When an O atom (bonded to 2 In, 1 Ga and 1 Zn; 3.43 Å from the defect) at an O vacancy holding two H (charge +2; as one H on metal and a hydroxyl; the missing O was bonded to 1 In, 1 Ga and 1 Zn; nearest metals Zn at 1.9 Å, Ga at 2.0 Å, In at 2.5 Å, Ga at 2.7 Å and Ga at 3.1 Å) in InGaZnO4 in the amorphous phase is calculated with r2SCAN meta-GGA (remark: not checked against measurements; a learned potential made the glass; without the cell's charged background, about 0.2 eV higher per unit of positive charge; with the core hole its sign may differ), the O 1s binding energy shift in the initial-state approximation, relative to the O mean in the pristine film is 0.11 eV and the change in the atom's initial-state O 1s binding energy on introducing the defect is 0.06 eV.